First-principles data

Formula  Space group  Case  Method  Remark  Result
Cd4HgTeSSe3  Pm  -  r2SCAN  -  m_e* 0.06 m_e
BaZnSn2  Cmcm  (001) surface, 4.7 Å film  HSE06  doubtful: it includes the strain energy of another functional's geometry  surface energy 0.59 J m-2
Ti5O2  -  (001) film, about 8 Å thick, with V for the outermost Ti  HSE06  -  calculated VBM–CBM gap 0.00 eV
Sr₂CaLaTe₄  P2/m, no. 10  -  PBEsol  -  bulk modulus B 43 GPa
PtAu₅Ag₄  P4/mmm, no. 123  -  PBEsol  -  E_f -0.04 eV/atom
KIrS2  P-3m1  (11-20) surface, 11.0 Å film  optB88-vdW  -  CBM depth below vacuum 3.11 eV
HfZr2Ga2  P4/mbm  -  PBEsol  -  volume per atom 19.1 Å³ per atom
Ruddlesden–Popper Ba₃Sn₂O₇  -  -  HSE06  -  calculated largest spacing between adjacent energy levels near the Fermi level 3.529 eV; calculated HOMO-LUMO gap 3.529 eV
Fr₂NiF₆  Fm-3m, no. 225  neutral H interstitial, 36-atom cell, from the pure elements  PBEsol  doubtful: the cell's symmetry or starting geometry may have kept it from a lower structure  formation energy E_f 2.20 eV
Cu4O3  I41/amd  P substituting for Cu (4-fold site), 1 in 16  PBEsol  doubtful  substitution energy -1.27 eV
TiZr₈  P6/mmm, no. 191  -  HSE06  -  E_f 0.03 eV/atom
NbCo₅(100) surface  Cmmm, no. 65  5.3 Å film  HSE06  -  total magnetic moment per atom 1.35 Bohr magnetons per atom
Tl16AlGa  C2/m  -  LDA  -  density of states N(E) averaged over approximately E_F ± 0.4 eV 0.438 states/eV per atom
AgAuCl₄ (silver tetrachloroaurate)  -  neutral Cl monovacancy (1-fold site) in a sheet, 36-atom cell  HSE06  -  thickness d from the bottommost to the topmost atom 2.984 Å; mean outward relaxation of the nearest neighbours around the defect 0.139 Å; max. displacement of host atoms 0.637 Å
ScGe (scandium monogermanide)  -  (001) slab, about 10 Å thick, with Y for the outermost Sc  LDA  -  density of states N(E) averaged over approximately E_F ± 0.2 eV 0.707 states/eV per atom
VPd(110) surface  Pnma, no. 62  7.9 Å film  HISS  -  calculated VBM–CBM gap 0.00 eV
MnPd₃Al₄(110) surface  P4/mmm, no. 123  4.2 Å film  HSE06  -  electron work function 4.73 eV
ZrTiAg  I4mm, no. 107  -  EAM (force field)  -  volume per atom 19.6 Å³ per atom
BaMg₂Au₂  I4/mmm, no. 139  neutral Mg monovacancy, 25-atom cell  HSE12  -  density of states N(E) averaged over approximately E_F ± 0.4 eV 0.401 states/eV per atom
CdHgMgO₃  Cc, no. 9  -  PBEsol  -  volume per atom 15.0 Å³ per atom
KN₂O₂SF₅  P2₁/m, no. 11  -  r²SCAN+D4  -  calculated largest spacing between adjacent energy levels near the Fermi level 4.166 eV; calculated HOMO-LUMO gap 4.166 eV
Ba₃PbO₄  Amm2, no. 38  -  rev-vdW-DF2  -  volume per atom 20.5 Å³ per atom
ordered AlAs₀.₂Sb₀.₈  I-4, no. 82  neutral Al monovacancy (next to 4 Sb), 40-atom cell, from the pure elements  LDA  doubtful: it includes the strain energy of another functional's geometry  formation energy E_f 2.82 eV
NbMnCoGa(110) surface  F-43m, no. 216  6.2 Å film  PBEsol  -  calculated VBM–CBM gap 0.00 eV